DFT results

Cd4ZnSe4S (space group P1); DFT-HSE06; Cd4ZnS5–Cd4ZnSe5 mixing energy (I-4 endmembers as reference) 2.336 meV/atom